Computed values

Within HSE06 on r²SCAN geometries, an O atom (bonded to 3 In and 1 Zn; 2.96 Å from the defect) at an O vacancy with one H 2.6 Å away (charge -1; as H on metal; the missing O was bonded to 3 In and 1 Zn; the metals nearest to the vacant site are Ga at 1.7 Å, In at 1.7 Å, In at 2.5 Å, In at 2.9 Å and Zn at 3.2 Å) in amorphous oxide with a metal composition of In:Ga:Zn = 4:1:1 (remark: such values missed their lab check; a learned potential made the glass; metals trap two of the electrons, and in HSE06 such forms are almost never as stable as charge +1) is found to have a quadrupole coupling C_Q of ¹⁷O of 2.26 MHz. Within LAK on r²SCAN geometries, an O atom (bonded to 2 In and 2 Zn; 3.14 Å from the defect) at interstitial H (charge -1; as H on metal; nearest metals Zn at 1.7 Å, Zn at 1.7 Å, In at 3.2 Å, In at 3.2 Å and Zn at 3.5 Å) in amorphous oxide with a metal composition of In:Ga:Zn = 2:1:2 (remark: such values missed their lab check; a learned potential made the glass; usually not the lowest form at this charge) is found to have a quadrupole coupling C_Q of ¹⁷O of 1.48 MHz. Within r²SCAN, an O atom (bonded to 2 Ga and 1 Zn; 3.60 Å from the defect) at interstitial H (charge +1; as a hydroxyl; nearest metals Ga at 2.3 Å, In at 2.5 Å, In at 2.5 Å, Ga at 2.6 Å and Ga at 2.8 Å) in amorphous oxide with a metal composition of In:Ga:Zn = 1:4:1 (remark: such values missed their lab check; a learned potential made the glass) is found to have a quadrupole coupling C_Q of ¹⁷O of 5.47 MHz and a field-gradient asymmetry η of 0.41. Within LAK on r²SCAN geometries, an O atom (bonded to 1 Ga and 2 Zn; 2.86 Å from the defect) at an O vacancy (charge +2; the missing O was bonded to 1 Ga and 3 Zn; nearest metals Zn at 2.1 Å, Zn at 2.3 Å, Zn at 2.5 Å, Ga at 3.1 Å and Zn at 3.3 Å) in amorphous gallium-zinc oxide (1:2 Ga:Zn) (remark: such values missed their lab check; a learned potential made the glass; includes a lasting rearrangement of the glass) is found to have a quadrupole coupling C_Q of ¹⁷O of 5.47 MHz. An O atom (bonded to 2 In and 2 Ga; 2.52 Å from the defect) at an O vacancy holding two H (charge 0; as two H on metals; the missing O was bonded to 2 In and 2 Ga; nearest metals In at 1.9 Å, Ga at 2.1 Å, In at 2.1 Å, Ga at 2.9 Å and Ga at 3.4 Å) in amorphous indium-gallium oxide (2:1 In:Ga) was studied in HSE06 on r²SCAN geometries (remark: such values missed their lab check; a learned potential made the glass; includes a lasting rearrangement of the glass), where its quadrupole coupling C_Q of ¹⁷O equals 0.77 MHz. An O atom (bonded to 2 In and 2 Ga; 3.22 Å from the defect) at interstitial H (charge -1; as a hydroxyl; nearest metals Ga at 2.4 Å, In at 2.7 Å, In at 2.8 Å, Ga at 3.0 Å and Ga at 3.1 Å) in amorphous indium-gallium oxide (1:1 In:Ga) was studied in LAK on r²SCAN geometries (remark: such values missed their lab check; a learned potential made the glass; it may ionize in a larger cell; metals trap two of the electrons, and in HSE06 such forms are almost never as stable as charge +1), where its quadrupole coupling C_Q of ¹⁷O equals 2.25 MHz. Within r²SCAN, an O atom (bonded to 2 In, 1 Ga and 1 Zn; 2.99 Å from the defect) at an O vacancy holding one H (charge +1; as H on metal; the missing O was bonded to 1 Ga and 2 Zn; nearest metals Ga at 1.8 Å, Zn at 1.9 Å, Zn at 2.1 Å, Zn at 2.9 Å and Ga at 3.3 Å) in amorphous oxide with a metal composition of In:Ga:Zn = 2:1:3 (remark: such values missed their lab check; a learned potential made the glass) is found to have a quadrupole coupling C_Q of ¹⁷O of 3.54 MHz and a field-gradient asymmetry η of 0.88. Within r²SCAN, an O atom (bonded to 1 Ga and 2 Zn; 2.84 Å from the defect) at an O vacancy holding two H (charge 0; as two H on metals; the missing O was bonded to 1 Ga and 2 Zn; nearest metals Ga at 1.9 Å, Zn at 1.9 Å, Zn at 2.1 Å, Zn at 3.1 Å and Ga at 3.3 Å) in amorphous oxide with a metal composition of In:Ga:Zn = 1:1:2 (remark: such values missed their lab check; a learned potential made the glass) is found to have a quadrupole coupling C_Q of ¹⁷O of -2.59 MHz and a field-gradient asymmetry η of 0.42. Within r²SCAN, an O atom (bonded to 1 Ga and 2 Zn; 2.96 Å from the defect) at interstitial H (charge -1; as a hydroxyl; nearest metals Ga at 2.4 Å, Zn at 2.5 Å, Zn at 2.6 Å, Zn at 2.6 Å and Ga at 2.7 Å) in amorphous gallium-zinc oxide (2:1 Ga:Zn) (remark: such values missed their lab check; a learned potential made the glass; metals trap two of the electrons; includes a lasting rearrangement of the glass) is found to have a quadrupole coupling C_Q of ¹⁷O of 4.87 MHz and a field-gradient asymmetry η of 0.53. Within r²SCAN with semicore states, an O atom (bonded to 1 Ga and 3 Zn at 1.87 to 2.06 Å) in amorphous In-Ga-Zn oxide (In:Ga:Zn = 1:3:6) (defect-free, quenched sample 7) (remark: such values missed their lab check; a learned potential made the glass) is found to have a quadrupole coupling C_Q of ¹⁷O of -2.33 MHz. An O atom (bonded to 2 In and 1 Ga; 2.88 Å from the defect) at an O vacancy holding one H (charge +1; as H on metal; the missing O was bonded to 2 In and 1 Ga; nearest metals Ga at 1.8 Å, In at 2.2 Å, In at 2.3 Å, In at 3.6 Å and Ga at 3.7 Å) in amorphous oxide with a metal composition of In:Ga:Zn = 3:2:1 was studied in HSE06 on r²SCAN geometries (remark: such values missed their lab check; a learned potential made the glass), where its quadrupole coupling C_Q of ¹⁷O equals 5.67 MHz. Within LAK on r²SCAN geometries, an O atom (bonded to 1 In, 1 Ga and 2 Zn at 1.89 to 2.20 Å) in amorphous oxide with a metal composition of In:Ga:Zn = 5:1:6 (melt-quench model no. 7, without defects) (remark: such values missed their lab check; a learned potential made the glass) is found to have a quadrupole coupling C_Q of ¹⁷O of -1.86 MHz. An O atom (bonded to 2 In and 1 Ga; 2.61 Å from the defect) at an O vacancy with one H 2.6 Å away (charge -1; as H on metal; the missing O was bonded to 1 In, 1 Ga and 2 Zn; the metals nearest to the vacant site are Ga at 1.6 Å, In at 1.7 Å, Zn at 2.2 Å, Zn at 2.3 Å and Zn at 3.6 Å) in amorphous In-Ga-Zn oxide (In:Ga:Zn = 2:1:1) was studied in LAK on r²SCAN geometries (remark: such values missed their lab check; a learned potential made the glass; metals trap two of the electrons, and in HSE06 such forms are almost never as stable as charge +1), where its quadrupole coupling C_Q of ¹⁷O equals 2.54 MHz. Within HSE06 on r²SCAN geometries, an O atom (bonded to 3 In and 1 Zn; 3.48 Å from the defect) at two interstitial H from a split H2 (charge 0; as one H on metal and a hydroxyl; the metals nearest to either H are Zn at 1.8 Å, In at 2.0 Å, Zn at 2.5 Å, In at 2.6 Å and In at 2.6 Å) in amorphous indium-zinc oxide (2:1 In:Zn) (remark: such values missed their lab check; a learned potential made the glass) is found to have a quadrupole coupling C_Q of ¹⁷O of 3.46 MHz. An O atom (bonded to 4 Zn; 3.10 Å from the defect) at interstitial H (charge +1; as a hydroxyl; nearest metals Zn at 2.4 Å, Ga at 2.5 Å, Zn at 2.6 Å, Ga at 2.6 Å and Zn at 2.8 Å) in amorphous gallium-zinc oxide (1:5 Ga:Zn) was studied in LAK on r²SCAN geometries (remark: such values missed their lab check; a learned potential made the glass), where its quadrupole coupling C_Q of ¹⁷O equals -2.08 MHz. Within LAK on r²SCAN geometries, an O atom (bonded to 1 In and 3 Ga; to 1 In and 2 Ga without the defect; 2.64 Å from the defect) at an O vacancy with two H 4.0 and 5.8 Å away (charge +2; as one H on metal and a hydroxyl; the missing O was bonded to 3 Ga; the metals nearest to the vacant site are Ga at 2.1 Å, Ga at 2.2 Å, Ga at 2.6 Å, Ga at 2.8 Å and Ga at 3.0 Å) in amorphous indium-gallium oxide (1:5 In:Ga) (remark: such values missed their lab check; a learned potential made the glass; includes a lasting rearrangement of the glass) is found to have a quadrupole coupling C_Q of ¹⁷O of 2.17 MHz. Within r²SCAN with semicore states, an O atom (bonded to 2 Ga and 2 Zn at 1.92 to 2.14 Å) in amorphous oxide with a metal composition of In:Ga:Zn = 1:3:2 (melt-quench model no. 8, without defects) (remark: such values missed their lab check; a learned potential made the glass) is found to have a quadrupole coupling C_Q of ¹⁷O of 2.50 MHz. An O atom (neighbours Ga at 1.89 Å (which has 4 O), Ga at 1.94 Å (5 O), Ga at 1.95 Å (4 O); 3.29 Å from the defect) at an O vacancy (charge +2; the missing O was bonded to 1 In and 2 Ga; nearest metals Ga at 2.1 Å, Ga at 2.3 Å, In at 3.2 Å, In at 3.4 Å and Ga at 3.5 Å) in amorphous In-Ga-Zn oxide (In:Ga:Zn = 1:2:1) was studied in HSE06 on r²SCAN geometries (remark: such values missed their lab check; a learned potential made the glass; the structure isn't a minimum in HSE06; includes a lasting rearrangement of the glass), where its quadrupole coupling C_Q of ¹⁷O equals 6.07 MHz and its field-gradient asymmetry η equals 0.52. An O atom (bonded to 2 Ga; to 2 In and 1 Ga without the defect; 1.82 Å from the defect) at an O vacancy (charge +2; the missing O was bonded to 2 Ga and 1 Zn; nearest metals Ga at 1.7 Å, Ga at 2.3 Å, Zn at 2.5 Å, Ga at 3.4 Å and Zn at 3.7 Å) in amorphous In-Ga-Zn oxide (In:Ga:Zn = 2:3:1) was studied in LAK on r²SCAN geometries (remark: such values missed their lab check; a learned potential made the glass; includes a lasting rearrangement of the glass; the sign means little, as η is near 1), where its quadrupole coupling C_Q of ¹⁷O equals 5.75 MHz. Within LAK on r²SCAN geometries, an O atom (bonded to 4 Zn at 1.92 to 1.99 Å) in amorphous indium-zinc oxide (1:5 In:Zn) (melt-quench model no. 4, without defects) (remark: such values missed their lab check; a learned potential made the glass) is found to have a quadrupole coupling C_Q of ¹⁷O of 2.48 MHz. An O atom (bonded to 1 Ga and 3 Zn at 1.92 to 2.00 Å) in amorphous gallium-zinc oxide (1:1 Ga:Zn) (melt-quench model no. 3, without defects) was studied in LAK on r²SCAN geometries (remark: such values missed their lab check; a learned potential made the glass), where its quadrupole coupling C_Q of ¹⁷O equals -1.81 MHz. An O atom (bonded to 2 Ga at 1.81 to 1.85 Å) in amorphous indium-gallium oxide (3:1 In:Ga) (melt-quench model no. 6, without defects) was studied in r²SCAN with semicore states (remark: such values missed their lab check; a learned potential made the glass), where its quadrupole coupling C_Q of ¹⁷O equals -4.09 MHz. Within HSE06 on r²SCAN geometries, an O atom (bonded to 3 Ga; 3.66 Å from the defect) at an O vacancy holding two H (charge 0; as two H on metals; the missing O was bonded to 3 Ga; nearest metals Ga at 1.7 Å, Ga at 1.9 Å, Ga at 2.1 Å, Zn at 2.9 Å and Ga at 3.0 Å) in amorphous gallium-zinc oxide (5:1 Ga:Zn) (remark: such values missed their lab check; a learned potential made the glass) is found to have a quadrupole coupling C_Q of ¹⁷O of 5.05 MHz. An O atom (bonded to 1 In and 3 Zn; 3.03 Å from the defect) at interstitial H (charge +1; as a hydroxyl; nearest metals Zn at 2.4 Å, In at 2.5 Å, Zn at 2.5 Å, In at 2.6 Å and Zn at 3.0 Å) in amorphous In-Zn oxide (In:Zn = 1:3) was studied in LAK on r²SCAN geometries (remark: such values missed their lab check; a learned potential made the glass), where its quadrupole coupling C_Q of ¹⁷O equals -2.05 MHz. Within r²SCAN with semicore states, an O atom (bonded to 4 Zn at 1.92 to 2.14 Å) in amorphous indium-zinc oxide (1:2 In:Zn) (melt-quench model no. 7, without defects) (remark: such values missed their lab check; a learned potential made the glass; the sign means little, as η is near 1) is found to have a quadrupole coupling C_Q of ¹⁷O of 2.28 MHz. An O atom (bonded to 1 In and 2 Ga; 3.29 Å from the defect) at an O vacancy (charge +2; the missing O was bonded to 1 In, 1 Ga and 1 Zn; nearest metals Zn at 1.9 Å, In at 2.2 Å, Zn at 2.5 Å, Ga at 3.1 Å and Zn at 3.4 Å) in a-InGaZnO4 (cooling rate 270 K/ps) was studied in LAK on r²SCAN geometries (remark: such values missed their lab check; a learned potential made the glass; includes a lasting rearrangement of the glass; the sign means little, as η is near 1), where its quadrupole coupling C_Q of ¹⁷O equals 4.11 MHz. An O atom (bonded to 1 In, 1 Ga and 1 Zn; 3.32 Å from the defect) at an O vacancy with one H 3.4 Å away (charge -1; as H on metal; the missing O was bonded to 2 In, 1 Ga and 1 Zn; the metals nearest to the vacant site are In at 1.9 Å, In at 1.9 Å, In at 2.5 Å, Zn at 2.5 Å and Ga at 3.3 Å) in amorphous oxide with a metal composition of In:Ga:Zn = 3:1:1 was studied in HSE06 on r²SCAN geometries (remark: such values missed their lab check; a learned potential made the glass; metals trap two of the electrons, and in HSE06 such forms are almost never as stable as charge +1), where its quadrupole coupling C_Q of ¹⁷O equals 6.05 MHz. An O atom (bonded to 1 In and 2 Ga at 1.83 to 2.17 Å) in amorphous indium-gallium oxide (1:2 In:Ga) (melt-quench model no. 6, without defects) was studied in r²SCAN with semicore states (remark: such values missed their lab check; a learned potential made the glass), where its quadrupole coupling C_Q of ¹⁷O equals -5.74 MHz. An O atom (bonded to 2 In and 1 Zn; to 2 In and 2 Zn without the defect; 3.09 Å from the defect) at an O vacancy (charge +2; the missing O was bonded to 2 In and 2 Zn; nearest metals In at 2.3 Å, In at 2.5 Å, Zn at 2.5 Å, Zn at 2.7 Å and Zn at 2.8 Å) in amorphous oxide with a metal composition of In:Ga:Zn = 5:1:3 was studied in HSE06 on r²SCAN geometries (remark: such values missed their lab check; a learned potential made the glass; includes a lasting rearrangement of the glass), where its quadrupole coupling C_Q of ¹⁷O equals 4.47 MHz. Within r²SCAN with semicore states, an O atom (bonded to 3 In at 2.11 to 2.27 Å) in amorphous In-Ga-Zn oxide (In:Ga:Zn = 10:1:1) (defect-free, quenched sample 7) (remark: such values missed their lab check; a learned potential made the glass) is found to have a quadrupole coupling C_Q of ¹⁷O of -3.12 MHz.